DFT results

## brannerite-type V2MgO6 (No. 12)
r2SCAN+U results
electronic permittivity: 4.68
lowest optical vibration at Γ: 159 cm⁻¹
highest vibration at Γ, with the longitudinal shift: 1012 cm⁻¹
lowest polar vibration: 179 cm⁻¹
static birefringence: 1.58

## rhombohedral Ta2KRb3Cs2O8 (No. 146)
r2SCAN meta-GGA results
electronic permittivity: 2.56
lowest optical vibration at Γ: 24 cm⁻¹
highest vibration at Γ, with the longitudinal shift: 841 cm⁻¹

## rhombohedral MoNbLiO6 (No. 146)
r2SCANh results
electronic permittivity: 4.06
lowest optical vibration at Γ: 184 cm⁻¹
highest vibration at Γ, with the longitudinal shift: 895 cm⁻¹

## triclinic AlHg4Tl2Cl9 (No. 1)
HSEsol results
electronic permittivity: 3.49
lowest optical vibration at Γ: 15 cm⁻¹
highest vibration at Γ, with the longitudinal shift: 516 cm⁻¹

## Ca2Zr3O8 (C2/m)
r2SCAN0 results
electronic permittivity: 3.38
lowest optical vibration at Γ: 115 cm⁻¹
highest vibration at Γ, with the longitudinal shift: 713 cm⁻¹

## monoclinic Sc3Ge2SbTe8 (No. 12)
r2SCAN meta-GGA results
electronic permittivity: 16.56
lowest optical vibration at Γ: -32 cm⁻¹
highest vibration at Γ, with the longitudinal shift: 238 cm⁻¹

## KMg4(PO4)3 (Pnnm)
r2SCAN meta-GGA results
electronic permittivity: 2.44
lowest optical vibration: 67 cm⁻¹
highest vibration at Γ, with the longitudinal shift: 1211 cm⁻¹
polar coupling factor 1/ε∞ − 1/ε0: 0.253

## hexagonal SnHfC6 (No. 186)
r2SCAN meta-GGA results
electronic permittivity: 6.42
lowest optical vibration at Γ: 62 cm⁻¹
highest vibration at Γ, with the longitudinal shift: 1966 cm⁻¹
mean frequency of the polar vibrations: 216 cm⁻¹

## monoclinic Ta3YLa2O12 (No. 15)
r2SCAN meta-GGA results
electronic permittivity: 4.30
lowest optical vibration at Γ: 47 cm⁻¹
highest vibration at Γ, with the longitudinal shift: 825 cm⁻¹
lowest polar vibration: 51 cm⁻¹
static birefringence: 3.10

## hexagonal GdB3O6 (No. 188)
HSE06, on the structure from r2SCAN results
electronic permittivity: 2.20

## cubic Na8LiC3N15 (No. 221)
r2SCAN meta-GGA results
electronic permittivity: 2.56
lowest optical vibration: 70 cm⁻¹
highest vibration at Γ, with the longitudinal shift: 2135 cm⁻¹
polar coupling factor 1/ε∞ − 1/ε0: 0.275

## monoclinic SbBO3 (No. 7)
HSE06 hybrid DFT results
electronic permittivity: 2.94
lowest optical vibration at Γ: 50 cm⁻¹
highest vibration at Γ, with the longitudinal shift: 1462 cm⁻¹